DFT results

ordered Ge$_{0.7}$Si$_{0.3}$ in R3m, rhombohedral | PET-MAD-S 1.6 (machine-learned potential) (remark: without LO-TO splitting) | highest optical phonon frequency at Γ: 477 cm^-1